Simulation summary

1. MoTa4Ti [C2/m]: PET-OMat-S (machine-learned potential) energy of formation 0.0 eV per atom
2. Ba2CuAl2 [R-3m]: DFT-PBEsol energy of formation -0.2 eV per atom
3. Cd4Ca4SiGe3 [I4mm]: DFT-r2SCAN energy of formation -0.5 eV per atom
4. AlGa3In3P7 [R3m]: DFT-PBEsol energy of formation -0.3 eV per atom
5. SnZnHfSc [P4mm]: DFT-PBEsol energy of formation -0.3 eV per atom
6. AlSc2Y2N5 [Immm]: DFT-PBEsol energy of formation -1.6 eV per atom
7. Sn2STe3 [Cm]: SCAN+rVV10 energy of formation -0.1 eV per atom
8. AlGaHg2 [C2/m]: rMS-RPBEl energy of formation 0.0 eV per atom
9. LaRuCuB2 [I-4m2]: DFT (LDA) energy of formation -0.2 eV per atom
10. K4SiCN4 [C2/m]: PBEsol+D3(BJ) energy of formation -0.5 eV per atom
11. InAuRb2Br4 [P2/m]: MACE-MPA-0 (machine-learned potential) energy of formation -1.1 eV per atom
12. La5C [R-3m]: DFT (LDA) (remark: doubtful: it includes the strain energy of another functional's geometry) energy of formation 0.0 eV per atom